First-principles data

K3RbPd2H4 (space group Amm2) by rev-vdW-DF2 (remark: doubtful: it includes the strain energy of another functional's geometry) => enthalpy of mixing ΔH_mix from the I4/mmm end members Rb2PdH2 and K2PdH2 4.496 meV/atom
KRbPdH2 (space group Cmcm, #63) by rev-vdW-DF2 (remark: doubtful: it includes the strain energy of another functional's geometry) => enthalpy of mixing ΔH_mix from the I4/mmm end members Rb2PdH2 and K2PdH2 4.788 meV/atom